Compound  Symmetry  System  Method  Remark  Result
amorphous Ga-Zn-O with Ga:Zn = 1:5  -  Zn atom (bonded to 3 O at 1.86 to 1.89 Å), melt-quench model no. 4, without defects  LAK on r2SCAN geometries  such values missed their lab check; a learned potential made the glass  QCC C_Q for Zn-67 58.5 MHz
isolated W(ads) on biaxially strained Cu(110) (ε = −3%, compressive)  -  -  transition-state theory on RPBE with r2SCAN+rVV10's prefactor  not checked against measurements; the adatom is metastable, as it's lower once it enters or rearranges the surface; the adatom is partly embedded, or the surface buckles under it  surface-diffusion hop rate per path, second-lowest-barrier direction, 25 °C 3.5e-23 s⁻¹; surface-diffusion hop rate per path, second-lowest-barrier direction, 100 °C 4.3e-16 s⁻¹; surface-diffusion hop rate per path, second-lowest-barrier direction, 250 °C 5.2e-08 s⁻¹; surface-diffusion hop rate per path, second-lowest-barrier direction, 400 °C 0.0016 s⁻¹
baddeleyite (zirconium oxide)  -  Sr_Zr defect, charge -1, spin 1/2, about C1 symmetry, nucleus: Zr with 7 O at 1.98 to 2.34 Å, 2.11 Å from the atom with the most spin  DD-PBE0 on HSE06 geometries  this charge is never the stable one; the isotropic part lacks core polarization  Zr-91 spin-dipolar hyperfine constant A_dip (A∥ = A_iso + 2A_dip) -1.05 MHz
Co(C2H4NO2)2(H2O)2⁺ (aq)  -  octahedral, singlet, ligand bound by 2 amine N and 2 carboxyl O; ligand, in any protonation state: glycinate  B3LYP-D4/C-PCM with no outer waters  -  harmonic frequency of the highest-energy normal mode 3789 cm⁻¹
near-interfacial C atom occupying one Si site in a stack of SiO2 on the polar planes of 4H-SiC  -  1.3 Å into amorphous SiO2 from interface 2 (C face, (000-1), of 4H-SiC), site bonded to 4 O  hybrid DFT (HSE06)  one site in one model; this method missed its lab check  effective correlation energy U for defect charge q = +1 -0.20 eV
isolated Ag atom adsorbed at the B-type ledge of Al(111) (triangular microfacet geometry)  -  -  RPBE  the same calculation in r2SCAN+rVV10 missed its lab check on barriers  upper-terrace surface diffusion activation energy, hop mechanism 0.064 eV; hop barrier for an adatom attached at the step's foot, moving along the step 0.367 eV; downhill hopping barrier across the step, from the upper edge 0.116 eV; Ehrlich–Schwöbel barrier via hopping (saddle-point energy at the step minus that on the terrace) 0.001 eV; Eex for descent of the step (from the upper edge) 0.121 eV; additional step-edge barrier for exchange descent, taken as descent saddle energy minus terrace saddle energy 0.006 eV
wurtzite gallium(III) nitride  P63mc, #186  Li_Ga-Mn_Ga complex, q = +1, S = 1/2, approximate Cs symmetry  PBEsol on HSE06 geometries  the ground state is unsure; may not be the lowest state of this charge; may be spin-contaminated  total spin population on the Ga atoms 0.12 electrons; total spin population on the Li atoms -0.01 electrons; total spin population on the Mn atoms 1.74 electrons; total spin population on the N atoms -0.84 electrons
a-InGaZnO4  -  O atom (bonded to 2 In and 2 Zn; to 3 In without the defect; 2.61 Å from the defect) at an O vacancy with one H 2.3 Å away (charge -1; as H on metal; the missing O was bonded to 3 In and 1 Ga; the metals nearest to the vacant site are In at 1.9 Å, In at 1.9 Å, Ga at 2.1 Å, In at 2.6 Å and Ga at 3.6 Å)  DFT (r2SCAN)  such values missed their lab check; a learned potential made the glass; it may ionize in a larger cell; metals trap two of the electrons, and in HSE06 such forms are almost never as stable as charge +1  ¹⁷O quadrupole coupling C_Q (eQV_zz/h) 5.30 MHz; quadrupolar asymmetry 0.39